DFT results

Formula & Space group & Case & Theory & Remark & Result \\
\hline
reconstructed clean β-Ga$_{2}$O$_{3}$(010) surface after adsorption of 2.9 HF molecules per nm² & - & removal of one surface atom as GaF3(g), cell area 1.37 nm² & RPBE//r²SCAN+rVV10 & not checked against measurements; a rebuilt layer, which a real surface needn't reach; an upper bound & removal energy (at the easiest site found, with any ligands taken from the surface) 3.19 eV \\
Al substituting for Cu at the (211) twin boundary in θ-CuAl2 & - & one antisite atom per 0.74 nm² & RPBE & not checked against measurements & segregation energy from a substitutional site in bulk CuAl2 (negative if bound) (most stable site) -0.31 eV \\
monoclinic HfO$_{2}$ & P2$_{1}$/c, #14 & substitutional W on the Hf site, charge +1, spin 1/2, about C1 symmetry, nucleus: O with 1 W at 2.05 Å and 3 Hf at 2.18 to 2.29 Å, 2.05 Å from the atom with the most spin & r²SCAN on HSE06 geometries & in a test radical the isotropic part was over 25% off the all-electron value & isotropic ¹⁷O hyperfine coupling a -1.91 MHz; axial ¹⁷O hyperfine coupling b (A∥ = a + 2b) -3.24 MHz \\
B2 MgTl & Pm$\bar{3}$m, #221 & r2SCAN-relaxed structure & LAK + Boltzmann transport with a constant mean free path & the same calculation in r2SCAN missed its lab check & apparent carrier density from the size of the mean Hall coefficient at 295 K 8.19 ×10²² cm⁻³; Hall mobility at 295 K per nm of mean free path 0.854 cm²/(V s) \\
O-covered Mo(110) (0.50 ML, threefold sites, 2×1) & - & surface Mo atom (bonded to O and 10 Mo, and to N of the adsorbate; 1.1 Å below the adsorbate-free surface's top heavy atom) beside intact adsorbed benzotriazole, θ = 0.89 nm⁻² & r²SCAN ΔSCF on r²SCAN+rVV10 geometries & its lab check passed, but had no case like this & core-level Mo 3d5/2 binding energy (from the Fermi level, calibrated to one measured line) 228.04 eV; core-level Mo 3d5/2 binding-energy shift (relative to the substrate's own line) 0.14 eV; initial-state part of the Mo 3d5/2 shift (relative to the substrate's own line) 0.25 eV; final-state (screening) part of the Mo 3d5/2 shift (relative to the substrate's own line) -0.11 eV \\
Sn–O bond-breaking reaction of Sn(OH)$_{3}$-OSn(OH)$_{3}$ (SnO$_{2}$ cluster model) in water with NH$_{2}$OH as the O-nucleophile & - & 1 M etchant, 3 more waters treated explicitly, bond from the metal to the incoming group forms first & ωB97M-V/C-PCM//B3LYP-D4 & this method missed its lab check; includes the metal's uptake of water; the metal may hold too few waters; forms with a further bridge, which can be much lower, were left out & Gibbs energy of the third intermediate relative to the separated reactants (with the bond whole and a new group other than water on the metal, 25 °C) -52.2 kJ/mol; Gibbs energy of the product complex relative to the separated reactants (25 °C) -48.4 kJ/mol \\
α-cristobalite SiO2(101) with 4.9 single silanols per nm² & - & band of the torsion of OH bonded to Si (one mode per cell) at the reacting site after the step O-H* + HfCl4 → O-HfCl3* + HCl, 1.6 nm² cell & rev-vdW-DF2 & such values missed their lab check in r2SCAN+rVV10; the product may have lower forms & harmonic wavenumber 501 cm-1 \\
rutile SnO$_{2}$ & P4$_{2}$/mnm, #136 & Sn-site vacancy, charge -1, spin 1/2, about C1 symmetry, nucleus: Sn with 6 O at 2.01 to 2.39 Å, 2.39 Å from the atom with the most spin & r²SCAN on HSE06 geometries & the state is in doubt & net spin on the atom (in its Voronoi cell) -0.003 electrons \\
H/Si$_{0.5}$Ge$_{0.5}$(100)-(2×1) with two H per dimer (one on each atom) & - & band of the symmetric Hf-Cl stretch of Cl bonded to Hf (one mode per cell) at the reacting site after the step Si-H* + HfCl4 → Si-HfCl3* + HCl, simulation cell of 1.2 nm² & rev-vdW-DF2 & one random arrangement of the alloy; the product may have lower forms & mean length of the stretching bonds 2.316 Å \\
antipolar orthorhombic (Pbca) HfO2 with Ca on 3.12% of the cation sites and compensating vacancies on 1.56% of the O sites & - & clamped to the polar phase's (111) plane at +3% biaxial strain, in its own lowest orientation, one quasi-random Hf31CaO63 cell & r²SCAN+rVV10 & - & volume per cation site 34.38 Å³; mean in-plane stress (positive if tensile) 10.8 GPa \\
short-circuited Pt(111)/wurtzite Al$_{0.67}$Sc$_{0.33}$N(0001)/Pt(111) capacitor & - & 8 cation planes thick, ordered alloy with zigzag chains of the rarer cation, fcc Pt strained to fit the film, abrupt single-domain model, with 1/3 H added for each outermost cation at its top interface, polarized away from the top interface, planes counted from the interface that the polarization points away from & r²SCAN+rVV10 & not checked against measurements & mean cation Bader charge in cation plane 7 2.23 e; mean cation Bader charge in cation plane 8 2.19 e \\
gas-phase ion-pair formation e⁻ + BH2(SMe) → BH2⁺ + SMe⁻ + e⁻ & - & - & CCSD(T)//ωB97X-D3(BJ) & not checked against measurements & thermochemical threshold energy at 0 K 11.16 eV \\